First-principles data

| formula | space group | system | method | remark | result |
|---|---|---|---|---|---|
| monoclinic RuBC | P2$_1$/m | - | PBEsol+DMFT | - | max. long-lived d moment (PM state) 0.106 Bohr magnetons; largest instantaneous d-shell magnetic moment 1.529 Bohr magnetons; effective mass enhancement 1.137 |
| tetragonal CrPt$_2$Zn | P4/mmm | - | PBEsol+DMFT | - | max. long-lived d moment (PM state) 3.685 Bohr magnetons; largest instantaneous d-shell magnetic moment 3.887 Bohr magnetons |
| tetragonal Fe$_2$InO | I4$_1$/amd | - | PBEsol+DMFT | not the ground state | max. long-lived d moment (PM state) 2.231 Bohr magnetons; largest instantaneous d-shell magnetic moment 2.561 Bohr magnetons |
| MnCo7 | P-6m2 | - | PBEsol+DMFT | - | max. long-lived d moment (PM state) 1.503 Bohr magnetons; largest instantaneous d-shell magnetic moment 2.515 Bohr magnetons; effective mass enhancement 1.973 |
| cubic ZrMnRhGe | F-43m | - | PBEsol+DMFT | - | max. long-lived d moment (PM state) 0.417 Bohr magnetons; largest instantaneous d-shell magnetic moment 1.910 Bohr magnetons |
| tetragonal Ni$_5$Co$_2$Sn | I4/mmm | under 10 GPa | PBEsol+DMFT | - | max. long-lived d moment (PM state) 1.050 Bohr magnetons; largest instantaneous d-shell magnetic moment 1.673 Bohr magnetons; effective mass enhancement 2.296 |
| orthorhombic Co$_3$Ni$_5$ | Pmm2 | - | PBEsol+DMFT | - | max. long-lived d moment (PM state) 1.004 Bohr magnetons; largest instantaneous d-shell magnetic moment 1.667 Bohr magnetons; effective mass enhancement 2.341 |
| orthorhombic Co$_3$Ni$_3$Pd$_2$ | Pmmm | - | PBEsol+DMFT | - | max. long-lived d moment (PM state) 1.553 Bohr magnetons; largest instantaneous d-shell magnetic moment 1.858 Bohr magnetons; effective mass enhancement 3.886 |
| CoNi2 | C2/m | - | PBEsol+DMFT | - | max. long-lived d moment (PM state) 1.085 Bohr magnetons; largest instantaneous d-shell magnetic moment 1.692 Bohr magnetons; effective mass enhancement 2.509 |
| hexagonal Co$_4$PdCu | P-6 | uniaxial strain ∥ [11-20]: +1.6% | PBEsol+DMFT | - | max. long-lived d moment (PM state) 1.172 Bohr magnetons; largest instantaneous d-shell magnetic moment 1.716 Bohr magnetons; effective mass enhancement 3.072 |
| tetragonal ScFe$_2$Ga$_4$ | I4/mmm | under 8 GPa | PBEsol+DMFT | - | max. long-lived d moment (PM state) 1.140 Bohr magnetons; largest instantaneous d-shell magnetic moment 2.002 Bohr magnetons; effective mass enhancement 2.806 |
| cubic LuCu$_6$N$_8$ | Fm-3m | at the lattice parameters of LuCu$_6$O$_8$ | PBEsol+DMFT | - | max. long-lived d moment (PM state) 0.027 Bohr magnetons; largest instantaneous d-shell magnetic moment 0.639 Bohr magnetons; effective mass enhancement 1.013 |
| orthorhombic MnFe$_2$CoNi | Fmm2 | - | PBEsol+DMFT | - | max. long-lived d moment (PM state) 1.724 Bohr magnetons; largest instantaneous d-shell magnetic moment 2.421 Bohr magnetons |
| orthorhombic FePt$_3$Ni$_2$ | Cmmm | - | PBEsol+DMFT | - | max. long-lived d moment (PM state) 2.823 Bohr magnetons; largest instantaneous d-shell magnetic moment 2.990 Bohr magnetons |
| orthorhombic ordered Hf$_{1.5}$Ti$_{0.5}$Cu | Amm2 | - | PBEsol+DMFT | - | max. long-lived d moment (PM state) 0.083 Bohr magnetons; largest instantaneous d-shell magnetic moment 1.632 Bohr magnetons; effective mass enhancement 1.044 |
| monoclinic Ni$_3$Te$_4$ | C2/m | at the lattice parameters of Sn$_3$Te$_4$ | PBEsol+DMFT | - | max. long-lived d moment (PM state) 0.117 Bohr magnetons; largest instantaneous d-shell magnetic moment 1.034 Bohr magnetons; effective mass enhancement 1.371 |
| trigonal Nb$_2$AgTe$_4$ | P3m1 | - | PBEsol+DMFT | - | max. long-lived d moment (PM state) 0.266 Bohr magnetons; largest instantaneous d-shell magnetic moment 1.776 Bohr magnetons; effective mass enhancement 1.179 |
| cubic ordered MnSe$_{0.75}$S$_{0.25}$ | P-43m | - | PBEsol+DMFT | not the ground state | max. long-lived d moment (PM state) 4.419 Bohr magnetons; largest instantaneous d-shell magnetic moment 4.470 Bohr magnetons |
| orthorhombic RhPd$_3$ | Pmmn | - | PBEsol+DMFT | - | max. long-lived d moment (PM state) 0.524 Bohr magnetons; largest instantaneous d-shell magnetic moment 1.350 Bohr magnetons; effective mass enhancement 1.393 |
| Co5Al | P-62m | +1% biaxial strain in the (0001) plane | PBEsol+DMFT | - | max. long-lived d moment (PM state) 0.611 Bohr magnetons; largest instantaneous d-shell magnetic moment 1.540 Bohr magnetons; effective mass enhancement 1.978 |
| orthorhombic Cu$_3$Co$_2$PtNi$_2$ | Fmmm | - | PBEsol+DMFT | - | max. long-lived d moment (PM state) 1.541 Bohr magnetons; largest instantaneous d-shell magnetic moment 1.821 Bohr magnetons |
| cubic perovskite SrFeO3 | Pm-3m | - | PBEsol+DMFT | - | max. long-lived d moment (PM state) 3.710 Bohr magnetons; largest instantaneous d-shell magnetic moment 3.877 Bohr magnetons |
| HfTiSe2Te2 | C2/m | - | PBEsol+DMFT | - | max. long-lived d moment (PM state) 0.101 Bohr magnetons; largest instantaneous d-shell magnetic moment 1.519 Bohr magnetons; effective mass enhancement 1.097 |
| MoSSe | Cm | - | PBEsol+DMFT | - | max. long-lived d moment (PM state) 0.000 Bohr magnetons; largest instantaneous d-shell magnetic moment 1.741 Bohr magnetons |
| Fe5Te4 | I4/m | - | PBEsol+DMFT | - | max. long-lived d moment (PM state) 1.638 Bohr magnetons; largest instantaneous d-shell magnetic moment 2.273 Bohr magnetons; effective mass enhancement 3.694 |
| trigonal Ta$_3$Co$_7$RuAl | P3m1 | - | PBEsol+DMFT | - | max. long-lived d moment (PM state) 0.327 Bohr magnetons; largest instantaneous d-shell magnetic moment 1.509 Bohr magnetons; effective mass enhancement 1.455 |
| orthorhombic MnB$_4$ | Pnnm | uniaxial strain ∥ [001]: -1.5% | PBEsol+DMFT | - | max. long-lived d moment (PM state) 0.412 Bohr magnetons; largest instantaneous d-shell magnetic moment 1.782 Bohr magnetons; effective mass enhancement 1.739 |
| cubic RuIrCuZn | F-43m | at the lattice parameters of FeIrCuZn | PBEsol+DMFT | - | max. long-lived d moment (PM state) 0.221 Bohr magnetons; largest instantaneous d-shell magnetic moment 1.531 Bohr magnetons; effective mass enhancement 1.152 |
| tetragonal Ba$_2$NiAs$_2$ | I4/mmm | - | PBEsol+DMFT | - | max. long-lived d moment (PM state) 1.023 Bohr magnetons; largest instantaneous d-shell magnetic moment 1.126 Bohr magnetons |
| monoclinic Hf$_2$Nb$_2$C$_3$ | C2/m | - | PBEsol+DMFT | - | max. long-lived d moment (PM state) 0.069 Bohr magnetons; largest instantaneous d-shell magnetic moment 1.671 Bohr magnetons; effective mass enhancement 1.052 |
| monoclinic PtTaNbTe$_6$ | Cm | - | PBEsol+DMFT | - | max. long-lived d moment (PM state) 0.039 Bohr magnetons; largest instantaneous d-shell magnetic moment 1.740 Bohr magnetons; effective mass enhancement 1.033 |
| tetragonal Ti$_4$NbCo$_5$ | P4/mmm | under biaxial strain of -1.6% in the (100) plane | PBEsol+DMFT | - | max. long-lived d moment (PM state) 0.406 Bohr magnetons; largest instantaneous d-shell magnetic moment 1.752 Bohr magnetons; effective mass enhancement 1.484 |